First-principles data

Q: What does HSE give for wurtzite Al0.67Sc0.33N with substitutional Be on 18.8% of cations, charge-compensated by N vacancies on 6.25% of the N sublattice (stress-free, one quasi-random Al23Sc16Be9N45 cell) (remark: the same calculation in r2SCAN+rVV10 missed its lab check)?
A: The electromechanical coupling kt² is 24.0 %.

Q: What does r2SCAN+rVV10 give for lutetium-doped wurtzite Al0.75Sc0.25N (2.08% of cation sites) (stress-free, one quasi-random Al35Sc12LuN48 cell) (remark: this method missed its lab check)?
A: The electromechanical coupling kt² is 16.0 %.

Task: estimate the HSE result for wurtzite ZnO with Li on 16.7% of the cation sites and Y on 16.7% of the cation sites (stress-free, one quasi-random Zn32Li8Y8O48 cell) (remark: not checked against measurements).
Answer: electromechanical coupling kt² 12.4 %

Q: What does r²SCAN give for gadolinium-doped wurtzite AlN (33.3% of cation sites) ((0001) film at +1% biaxial strain, one quasi-random Al32Gd16N48 cell) (remark: the same calculation in r2SCAN+rVV10 missed its lab check)?
A: The electromechanical coupling kt² is 11.4 %.

Q: What does DFT-LDA give for wurtzite AlN with Mg on 8.33% of the cation sites and Ti on 8.33% of the cation sites ((0001) film at -2% biaxial strain, one quasi-random Al40Mg4Ti4N48 cell) (remark: the same calculation in r2SCAN+rVV10 missed its lab check)?
A: The electromechanical coupling kt² is 6.5 %.

Q: What does r2SCAN+rVV10 give for wurtzite-type GaN with calcium substituted on 16.7% and germanium on 16.7% of the cation sites (stress-free, one quasi-random Ga32Ca8Ge8N48 cell) (remark: not checked against measurements)?
A: The electromechanical coupling kt² is 2.5 %.

Q: What does r²SCAN give for wz-AlN (stress-free) (remark: the same calculation in r2SCAN+rVV10 missed its lab check)?
A: The electromechanical coupling kt² is 6.4 %.

Task: estimate the r2SCAN+rVV10 result for wurtzite-type AlN with magnesium substituted on 16.7% and germanium on 16.7% of the cation sites (stress-free, one quasi-random Al32Mg8Ge8N48 cell) (remark: this method missed its lab check).
Answer: electromechanical coupling kt² 5.8 %

Q: What does r2SCAN+rVV10 give for scandium-doped wurtzite GaN (50% of cation sites) ((0001) film at -1% biaxial strain, one quasi-random Ga24Sc24N48 cell) (remark: not checked against measurements)?
A: The electromechanical coupling kt² is 18.6 %.

Task: estimate the HSE result for lutetium-doped wurtzite AlN (8.33% of cation sites) (stress-free, one quasi-random Al44Lu4N48 cell) (remark: the same calculation in r2SCAN+rVV10 missed its lab check).
Answer: electromechanical coupling kt² 9.5 %

Task: estimate the DFT-LDA result for wurtzite GaN with Sc on 16.7% of the cation sites ((0001) film at -3% biaxial strain, one quasi-random Ga40Sc8N48 cell) (remark: not checked against measurements).
Answer: electromechanical coupling kt² 0.9 %

Task: estimate the GGA-PBEsol result for gadolinium-doped wurtzite GaN (33.3% of cation sites) ((0001) film at 0% biaxial strain, one quasi-random Ga32Gd16N48 cell) (remark: not checked against measurements).
Answer: electromechanical coupling kt² 8.2 %

Q: What does GGA-PBEsol give for wurtzite-type AlN with calcium substituted on 16.7% and hafnium on 16.7% of the cation sites ((0001) film at +3% biaxial strain, one quasi-random Al32Ca8Hf8N48 cell) (remark: the same calculation in r2SCAN+rVV10 missed its lab check)?
A: The electromechanical coupling kt² is 28.2 %.

Task: estimate the DFT-LDA result for indium-doped wurtzite Al0.67Sc0.33N (8.33% of cation sites) (stress-free, one quasi-random Al28Sc16In4N48 cell) (remark: the same calculation in r2SCAN+rVV10 missed its lab check).
Answer: electromechanical coupling kt² 22.3 %

Task: estimate the GGA-PBEsol result for boron-doped wurtzite Al0.67Sc0.33N (2.08% of cation sites) (stress-free, one quasi-random Al31Sc16BN48 cell) (remark: the same calculation in r2SCAN+rVV10 missed its lab check).
Answer: electromechanical coupling kt² 25.1 %

Q: What does r2SCAN+rVV10 give for wurtzite-type AlN with magnesium substituted on 16.7% and silicon on 16.7% of the cation sites ((0001) film at -3% biaxial strain, one quasi-random Al32Mg8Si8N48 cell) (remark: this method missed its lab check)?
A: The electromechanical coupling kt² is 2.5 %.